Calculated properties

We ran PBEsol+DMFT on C40 titanium disilicide (#180) and found that its largest lasting moment of a d shell in the paramagnet is 0.093 μB and its largest instantaneous moment of a d shell is 1.636 μB.
We ran PBEsol+DMFT on Ni₄PtMn (#10) and found that its largest lasting moment of a d shell in the paramagnet is 3.685 μB and its largest instantaneous moment of a d shell is 3.825 μB.
We ran PBEsol+DMFT on the Hg_In defect (site 2 of 3) in In₈FeY₂ (#65) (1 in 24) and found that its largest lasting moment of a d shell in the paramagnet is 1.124 μB and its largest instantaneous moment of a d shell is 2.017 μB.
When the neutral V_O defect (site 2 of 2) in MnMgSe₂O₈ (#119) (36-atom cell) is calculated with PBEsol+DMFT, the largest lasting moment of a d shell in the paramagnet is 4.847 μB and the largest instantaneous moment of a d shell is 4.863 μB.
When N substituting for O in Ag2NiO2 (R-3m) (7.14% N) is calculated with PBEsol+DMFT, the largest lasting moment of a d shell in the paramagnet is 1.450 μB and the largest instantaneous moment of a d shell is 1.658 μB.
We ran PBEsol+DMFT on FePt2Au3 (Cm) and found that its largest lasting moment of a d shell in the paramagnet is 2.808 μB and its largest instantaneous moment of a d shell is 2.917 μB.
We ran PBEsol+DMFT on Hf4VS9Te (P3m1) and found that its largest lasting moment of a d shell in the paramagnet is 1.312 μB and its largest instantaneous moment of a d shell is 2.159 μB.
We ran PBEsol+DMFT on Pt₈Fe₂Mn (#12) and found that its largest lasting moment of a d shell in the paramagnet is 3.936 μB and its largest instantaneous moment of a d shell is 4.043 μB.
When Ag₂Au₆Mn (#12) is calculated with PBEsol+DMFT, the largest lasting moment of a d shell in the paramagnet is 3.930 μB and the largest instantaneous moment of a d shell is 4.007 μB.
When Lu substituting for Ba in BaCaNi2Si2 (P4mm) (1 in 4) is calculated with PBEsol+DMFT, the largest lasting moment of a d shell in the paramagnet is 0.052 μB and the largest instantaneous moment of a d shell is 0.977 μB.
When NbMnLaBaO₆ (#1) is calculated with PBEsol+DMFT (remark: not the ground state), the largest lasting moment of a d shell in the paramagnet is 4.803 μB and the largest instantaneous moment of a d shell is 4.824 μB.
When the neutral V_N defect (next to 1 Cr and 5 Ti) in CrTi₂CN₂ (#107) (30-atom cell) is calculated with PBEsol+DMFT (remark: not the ground state), the largest lasting moment of a d shell in the paramagnet is 2.544 μB and the largest instantaneous moment of a d shell is 2.943 μB.
We ran PBEsol+DMFT on the neutral V_Mo defect in Ni₃Pt₃Mo (#176) (28-atom cell) and found that its largest lasting moment of a d shell in the paramagnet is 0.254 μB and its largest instantaneous moment of a d shell is 1.807 μB.
When Cr₄MoSc (#216) is calculated with PBEsol+DMFT, the largest lasting moment of a d shell in the paramagnet is 0.144 μB and the largest instantaneous moment of a d shell is 2.009 μB.
When Rb substituting for K in K2LaRuO6 (Fm-3m) (1 in 6) is calculated with PBEsol+DMFT, the largest lasting moment of a d shell in the paramagnet is 0.515 μB and the largest instantaneous moment of a d shell is 1.761 μB.
We ran PBEsol+DMFT on a (001)-oriented surface of Nb₂Cu₃O₈ (#2) (11.5 Å film) (remark: not the ground state) and found that its largest lasting moment of a d shell in the paramagnet is 0.906 μB and its largest instantaneous moment of a d shell is 0.969 μB.